DFT results

TiSnZrS3Se3 (R3) was studied in HSE06+D3(BJ), where its theoretical Eg (direct) equals 1.322 eV.